Simulation summary

| formula | symmetry | method | result |
|---|---|---|---|
| Ba6In2O | Fm-3m, cubic | r2SCAN | states at the Fermi level per eV per atom of its element (Ba 5d) 0.78; states at the Fermi level per eV per atom of its element (In 5s) 0.017; states at the Fermi level per eV per atom of its element (In 5p) 1.93; states at the Fermi level per eV per atom of its element (O 2p) 0.012 |
| Rb2ZrSi2O7 | P21/m | r2SCAN | formation energy -3.04 eV/atom |
| Rb3AuS2 | R-3c | r²SCAN+rVV10 shifted to the HSE06 gap | onset of direct absorption at 1 per μm 3.80 eV; calculated onset above band gap 0.49 eV; onset of direct absorption at 10 per μm 4.15 eV; direct absorption at 589 nm 0.00 per μm; efficiency of an ideal solar cell 0.5 μm thick by direct absorption 0.5 % |
| LiVTe3O12 | P2, monoclinic | r²SCAN shifted to the HSE06 gap | refractive index at long wavelengths 2.09; electronic permittivity 4.36; refractive index at 589 nm 2.18; birefringence at long wavelengths 0.100; birefringence at 589 nm 0.103; Abbe number 15 |